Calculated properties

formula  symmetry  system  functional  remark  result
Ta1 W8  I4/mmm, tetragonal  -  r2SCAN meta-GGA  -  density of states within about 0.4 eV of the Fermi level 0.356 states/eV per atom
Se2 Te1  C2, monoclinic  nanosheet, N = 2 layers  HSE06+D3  -  calculated band gap 2.22 eV
In2 Sn1 Te1  I-42d, tetragonal  -  optB86b-vdW  doubtful: the k-points may have missed a band edge, or a crossing of bands  calculated gap between filled and empty levels 0.023 eV
(010) Ca3 Cu4 Si2 surface  C2/m, monoclinic  6.0 Å thick  DFT (PBEsol)  -  work function 3.64 eV
(11-20) C1 Mo2 Ta1 surface  P63/mmc, hexagonal  4.5 Å thick  HSE06 hybrid DFT  -  density of states within about 0.2 eV of the Fermi level 0.757 states/eV per atom
C1 N2 Ni1  Cmcm, orthorhombic  neutral vacant nickel site (Va_{Ni}), 32 atoms per supercell  B3LYP  doubtful  net spin moment of the cell 0.000 μB
(001) Cu1 Te1 Y2 surface  Cmcm, orthorhombic  8.7 Å thick  HSE06 hybrid DFT  -  calculated band gap 0.00 eV
Ca2AuGa  Fm-3m  -  DFT (PBEsol)  -  lowest optical phonon at the zone centre (negative if imaginary) 67.53 cm⁻¹
Co3 Ge2 Zn2  -  (0001) slab, film thickness ~13 Å, plane indexed on the ordered lattice  HSE06 hybrid DFT  -  work function 3.93 eV
Co4 Ni3 Ru1  Pmm2, orthorhombic  -  DFT (PBEsol)  -  density of states within about 0.2 eV of the Fermi level 1.251 states/eV per atom; spin polarisation near the Fermi level -34.78 %; shear modulus (Hill average) 127.9 GPa; Young's modulus (Hill average) 326.7 GPa; largest spin moment on one atom 1.749 μB; Poisson's ratio (Hill average) 0.277
Co2Pd2Ni5  -  (100) film, about 10 Å thick (on the ordered crystal's own axes)  WC  -  density of states within about 0.2 eV of the Fermi level 1.444 states/eV per atom; spin polarisation near the Fermi level -78.30 %; largest spin moment on one atom 2.093 μB
pyrite-type PtN2  -  scandium atom occupying a platinum lattice site (Sc_{Pt}), on 1 of 8 sublattice sites  r2SCAN meta-GGA  -  substitution energy -2.71 eV
Ni5Co3Cu3  Cm  -  HSE06 hybrid DFT  doubtful: it includes the strain energy of another functional's geometry  formation energy 0.02 eV/atom
Ba3 O9 Sc2 Ta1  P-3m1, trigonal  neutral vacant scandium site (Va_{Sc}), 30-atom cell, μ_i = μ_i(pure element)  MS-PBEl  doubtful: it includes the strain energy of another functional's geometry  formation energy 14.47 eV
(010) Ru1 Ta1 Ti4 surface  C2/m, monoclinic  11.1 Å thick  optB88-vdW  -  density of states within about 0.2 eV of the Fermi level 1.315 states/eV per atom
(110) Ir1 Sc1 Y1 Zn1 surface  F-43m, cubic  9.5 Å thick  r2SCAN meta-GGA  -  work function 3.35 eV
Pt4NiAg  P4/mmm  (110) surface, 7.8 Å film  r2SCAN meta-GGA  doubtful: it includes the strain energy of another functional's geometry  surface energy 1.97 J/m2
Y5Rh2Au  Fmmm  Cd substituting for Au, 1 in 4  DFT (PBEsol)  -  density of states within about 0.4 eV of the Fermi level 0.898 states/eV per atom
In2 S4 Se1  C2/m, monoclinic  -  SevenNet-l3i5+D3(BJ) (machine-learned potential)  -  shear modulus (Hill average) 8.19 GPa; Young's modulus (Hill average) 21.52 GPa; highest zone-centre vibration of the computed cell 346.3 cm⁻¹; Poisson's ratio (Hill average) 0.314
Nb1 Ti1 V4  F-43m, cubic  -  DFT (PBEsol)  -  density of states within about 0.4 eV of the Fermi level 1.575 states/eV per atom
Zr3Ru3Ge2Si  P-62m  -  HISS  -  density of states within about 0.4 eV of the Fermi level 0.306 states/eV per atom
Ag1 Ir1 Sc2  Fm-3m, cubic  neutral vacant silver site (Va_{Ag}), 32 atoms per supercell  DFT (PBEsol)  -  density of states within about 0.4 eV of the Fermi level 0.634 states/eV per atom
ordered Ta0.5Nb0.5Sn2  I4/mcm, tetragonal  lead atom occupying a tin lattice site (Pb_{Sn}), on 1 of 16 sublattice sites  PBEsol+SOC  -  density of states within about 0.4 eV of the Fermi level 0.596 states/eV per atom
ordered In0.75Al0.25As0.5Sb0.5  Cm, monoclinic  silicon atom occupying an antimony lattice site (Si_{Sb}) (site 1 of 4), on 1 of 8 sublattice sites  r2SCAN meta-GGA  -  substitution energy 1.21 eV
Sr2PtAl  R3m  neutral Sr interstitial, 28-atom cell  r2SCAN meta-GGA  -  largest shift of a host atom 0.735 Å
Eu1 O2 Rb1  R-3m, rhombohedral  neutral vacant europium site (Va_{Eu}), 28 atoms per supercell  DFT (PBEsol)  -  density of states within about 0.4 eV of the Fermi level 0.893 states/eV per atom; spin polarisation near the Fermi level 99.93 %; net spin moment of the cell 33 μB; largest spin moment on one atom 5.902 μB
Te1 Ti3  Pm-3n, cubic  -  SG4  -  bulk modulus 130 GPa
(010) Co4 Ir1 Ru1 surface  Amm2, orthorhombic  5.2 Å thick  r2SCAN meta-GGA  -  net magnetic moment 1.51 μB/atom
C7 Si6 Ta1  R3m, rhombohedral  nitrogen atom occupying a carbon lattice site (N_{C}) (site 2 of 7), 4.76% N-doped  mBEEF  doubtful: the average over energy may be far from the value at the Fermi level itself, and can even change the other way  density of states within about 0.4 eV of the Fermi level 0.136 states/eV per atom
Al1 Cd1 Cu1 Hg1 S4  I-4, tetragonal  -  DFT-LDA  -  hole mass (harmonic mean over directions) 0.309 m_e
Ga2 La2 Mg1  -  (100) slab, film thickness ~8 Å, plane indexed on the ordered lattice  HSE06 hybrid DFT  -  calculated band gap 0.00 eV
Cu1 Ga1 Zr1  Pnma, orthorhombic  -  r2SCAN meta-GGA  -  lattice constant a 6.523 Å; lattice constant b 4.149 Å; lattice constant c 7.248 Å